Calculated properties

- Al₅Ga₂P₄As₃ [R3m, rhombohedral], neutral Al on the As site (Al_As) (site 1 of 3), 42-atom cell: r2SCAN mean outward shift of the defect site's first shell of neighbours 0.072 Å, largest shift of a host atom 0.121 Å
- TaHf₂Ge₂ [P4/mbm, tetragonal], neutral Ta vacancy (V_Ta), 30-atom cell, from the pure elements: LDA (remark: doubtful: it includes the strain energy of another functional's geometry) formation energy 2.72 eV
- Sr3PbO4 [Pm-3m]: SCAN formation energy -2.57 eV per atom
- Ni₃PtO₆ [R3, rhombohedral], neutral Pt on the Ni site (Pt_Ni) (site 1 of 3), 40-atom cell: HSE06 computed widest gap near the Fermi level 1.408 eV, computed gap between filled and empty levels 1.408 eV, net spin moment of the cell 0.000 μB, largest spin moment on one atom 1.715 μB
- Al₉InSb₁₀ [P1, triclinic], Ti on the Al site (Ti_Al) (site 9 of 9), 1 in 18: DD-RSH-CAM computed widest gap near the Fermi level 1.297 eV, computed gap between filled and empty levels 1.297 eV, net spin moment of the cell 1 μB, largest spin moment on one atom 0.985 μB
- SrPtAuAl5 [Imm2], (100) surface, 8.2 Å film: PET-OMAD-S (machine-learned potential) surface energy 1.11 J/m²
- SnHf₄Se₁₀ [C2/m, monoclinic]: HSE06+D3(BJ) computed widest gap near the Fermi level 0.830 eV, computed gap between filled and empty levels 0.830 eV
- Mo₂Si₃Ge [Amm2, orthorhombic], (010) surface, 4.6 Å film: PBEsol density of states within about 0.2 eV of the Fermi level 0.688 states/eV per atom
- Sr2Pt2Sn [C2/c]: r2SCAN shortest distance between two atoms 2.723 Å
- Rh8Pt [I4/mmm], (100) surface, 8.1 Å film: TM density of states within about 0.2 eV of the Fermi level 1.718 states/eV per atom
- MoCo₂Si₃ [R3m, rhombohedral], (11-20) surface, 5.7 Å film: PBEsol (remark: doubtful) work function 4.61 eV
- Cu₅YLa₄ [P4/mmm, tetragonal]: r2SCAN volume 23.5 Å³ per atom
- germanium (Ge) [I4/mmm, tetragonal]: AM05 density of states within about 0.4 eV of the Fermi level 0.443 states/eV per atom
- BaCuSF, (100) film, about 8 Å thick: HLE17 electron affinity 2.21 eV
- GaTi₂C [R3m, rhombohedral], (11-20) surface, 6.1 Å film: r2SCAN surface energy 2.37 J/m²
- CuCo₄Se₈ [F-43m, cubic], (001) surface, 14.6 Å film: PBEsol surface energy 0.42 J/m²
- AuPd₂Sc₅ [I4/mcm, tetragonal]: r²SCAN+SOC density of states within about 0.4 eV of the Fermi level 1.026 states/eV per atom
- Zn₂AgZr₃ [P4/mmm, tetragonal], neutral Ag on the Zr site (Ag_Zr) (13-fold site), 24-atom cell: r2SCAN density of states within about 0.4 eV of the Fermi level 0.713 states/eV per atom
- Mo2AsP2 [Cm]: LDA (remark: doubtful: it includes the strain energy of another functional's geometry) energy of mixing from Mo2P3 and Mo2As3 in the P-6m2 structure 29.00 meV/atom
- Li₂CsSb [Pmmn, orthorhombic], (100) surface, 9.5 Å film: LDA (remark: doubtful: it includes the strain energy of another functional's geometry) surface energy 0.54 J/m²
- Ga₆PdBa [P4/mmm, tetragonal], neutral Ga on the Pd site (Ga_Pd), 32-atom cell, from the pure elements: r²SCAN+SOC formation energy 1.22 eV
- alpha-arsenic(III) telluride, S on the As site (S_As) (3-fold site), 1 in 12: LDA (remark: doubtful: it includes the strain energy of another functional's geometry) substitution energy 0.70 eV
- Pd₆WMg [P4/mmm, tetragonal], neutral Mg on the Pd site (Mg_Pd) (next to 2 Mg, 8 Pd and 2 W), 32-atom cell, from the pure elements: r²SCAN+SOC (remark: doubtful: it includes the strain energy of another functional's geometry) formation energy 0.36 eV
- Ti₅ZrC₆ [C2/m, monoclinic]: r2SCAN density of states within about 0.4 eV of the Fermi level 0.140 states/eV per atom
- La₂Sr [P-3m1, trigonal], (10-11) surface, 15.5 Å film: vdW-DF-C09 density of states within about 0.2 eV of the Fermi level 1.509 states/eV per atom
- RuMnCrAs [F-43m, cubic]: BEEF-vdW density of states within about 0.2 eV of the Fermi level 1.648 states/eV per atom, mean Fermi velocity 1.792 10⁵ m/s, spin polarisation near the Fermi level -5.12 %, largest spin moment on one atom 3.242 μB
- ZrCu₃NaSe₂S₂ [Cmm2, orthorhombic]: HSE06 lattice constant a 8.085 Å, lattice constant b 8.608 Å, lattice constant c 5.876 Å, density 4.279 g/cm³, mean distance to the nearest neighbour 2.447 Å, mean distance from Se to its 5 nearest neighbours 2.619 Å
- CdMg₂O₃ [Cc, monoclinic], neutral H interstitial (Hᵢ), 36-atom cell: r2SCAN largest shift of a host atom 0.410 Å
- AlCu₃Ni₄ [I4/mmm, tetragonal]: HSE06 (remark: doubtful: it includes the strain energy of another functional's geometry) formation energy -0.11 eV per atom
- PtSi2 [Pnnm], (110) surface, 12.3 Å film: r²SCAN+SOC work function 4.64 eV
- gold (Au), Y substitutional (Y_Au), 1 in 27: mBEEF (remark: doubtful) substitution energy -2.61 eV
- β-tellurium(I) iodide, two-dimensional crystal, 1 layer: r²SCAN+D3(BJ) electron effective mass 0.37 electron masses